Calculated properties

formula; symmetry; system; theory; remark; acceptor ionization energy (0/-) [eV]; (0/-) thermodynamic transition level below the conduction band edge [eV]
AlAs8Ga7; F-43m, no. 216; Ni_Ga center, ordered alloy, Wyckoff position 4a, coordinated by 4 As at an average distance of 2.46 Å; HSE06 hybrid DFT; "spin-orbit coupling matters here, and is left out; less sure for a partly filled d or f shell; this method missed its lab check"; 0.27; 1.21